DFT results

When Rb<sub>2</sub>Be<sub>8</sub>AsP<sub>5</sub> in P2/m is calculated with CAM-B3LYP (remark: doubtful: it includes the strain energy of another functional's geometry), the energy of mixing from RbBe4P3 and RbBe4As3 in the R-3m structure is -1.304 meV/atom. When Rb<sub>2</sub>Be<sub>8</sub>As<sub>5</sub>P in P2/m is calculated with DFT (PBEsol), the energy of mixing from RbBe4P3 and RbBe4As3 in the R-3m structure is 3.132 meV/atom.